r²SCAN run on amorphous InGaZnO_x (In/Ga/Zn molar ratio 1/2/1), O atom (neighbours Ga at 1.92 Å (which has 4 O), Ga at 1.94 Å (4 O), In at 2.34 Å (5 O), In at 2.38 Å (6 O); 3.14 Å from the defect) at an O vacancy with two H 2.4 and 2.7 Å away (charge +1; as H2; the missing O was bonded to 1 In, 1 Ga and 1 Zn; the metals nearest to the vacant site are Ga at 2.0 Å, Zn at 2.0 Å, In at 2.9 Å, Ga at 3.1 Å and Ga at 3.2 Å) (remark: not checked against measurements; a learned potential made the glass; this form is never the stable one in HSE06) finished: isotropic ¹⁷O hyperfine coupling = -30.2 MHz, principal ¹⁷O hyperfine value (smallest in size) = -20.7 MHz, principal ¹⁷O hyperfine value (middle in size) = -20.9 MHz, principal ¹⁷O hyperfine value (largest in size) = -48.9 MHz
HSE06 on r²SCAN geometries run on amorphous In-Ga-Zn oxide (In:Ga:Zn = 1:1:4), O atom (neighbours Zn at 1.88 Å (which has 4 O), In at 2.06 Å (3 O), In at 2.14 Å (5 O); 2.91 Å from the defect) at an O vacancy with one H 3.6 Å away (charge 0; as H on metal; the missing O was bonded to 2 In and 2 Zn; the metals nearest to the vacant site are In at 1.9 Å, In at 2.2 Å, Zn at 2.3 Å, Zn at 2.5 Å and In at 3.5 Å) (remark: not checked against measurements; a learned potential made the glass; it may ionize in a larger cell; this form is never the stable one in HSE06) finished: isotropic ¹⁷O hyperfine coupling = -63.2 MHz, principal ¹⁷O hyperfine value (smallest in size) = -50.7 MHz, principal ¹⁷O hyperfine value (middle in size) = -51.1 MHz, principal ¹⁷O hyperfine value (largest in size) = -87.7 MHz
HSE06 on r²SCAN geometries run on a-InGaZnO₄ (cooling rate 3 K/ps), O atom (neighbours Zn at 1.92 Å (which has 4 O), In at 2.05 Å (5 O), In at 2.13 Å (6 O); 3.24 Å from the defect) at an O vacancy holding one H (charge 0; as H on metal; the missing O was bonded to 1 In, 1 Ga and 2 Zn; nearest metals Ga at 2.0 Å, In at 2.1 Å, Zn at 2.1 Å, Ga at 2.9 Å and Zn at 3.3 Å) (remark: not checked against measurements; a learned potential made the glass; this form is never the stable one in HSE06) finished: isotropic ¹⁷O hyperfine coupling = -36.0 MHz, principal ¹⁷O hyperfine value (smallest in size) = -19.7 MHz, principal ¹⁷O hyperfine value (middle in size) = -20.3 MHz, principal ¹⁷O hyperfine value (largest in size) = -68.1 MHz
r²SCAN run on amorphous Ga-Zn oxide (Ga:Zn = 1:1), O atom (neighbours Ga at 1.92 Å (which has 4 O), Ga at 1.92 Å (4 O), Zn at 2.14 Å (4 O), Zn at 2.15 Å (5 O); 5.27 Å from the defect) at an O vacancy holding one H (charge 0; as H on metal; the missing O was bonded to 2 Ga and 1 Zn; nearest metals Ga at 1.9 Å, Ga at 2.0 Å, Zn at 3.4 Å, Ga at 3.7 Å and Ga at 3.7 Å) (remark: not checked against measurements; a learned potential made the glass; this form is never the stable one in HSE06) finished: isotropic ¹⁷O hyperfine coupling = -80.0 MHz, principal ¹⁷O hyperfine value (smallest in size) = -72.3 MHz, principal ¹⁷O hyperfine value (middle in size) = -72.4 MHz, principal ¹⁷O hyperfine value (largest in size) = -95.4 MHz